Computed values

Ru2Al3 (I4/mmm), Zr diffusion by exchange with a vacancy, starting from Zr on Ru's site and a vacancy of Ru, whose lowest pair has Zr moved to Al's site / PBEsol on r2SCAN geometries (remark: not checked against measurements; the host rearranges differently round the pair and the lone vacancy) / solute-vacancy binding energy (positive if they attract): 0.22 eV